{"compound": "interstitial H near the interface of amorphous Al2O3 on amorphous SiO2", "system": "2.6 Å into the amorphous Al2O3 from interface 1, bonded to 1 O at charge +1, bonded to 2 Al at charge -1", "method": "TASK", "remark": "one site in one model; a metastable level in HSE06; includes a wider rearrangement of the stack; the H stays a proton, with its electrons on the stack's own atoms; the same calculation in HSE06 missed its lab check", "trap energy ET − EV for the +1/0 transition, with respect to the a-Al2O3 valence band [eV]": 4.71}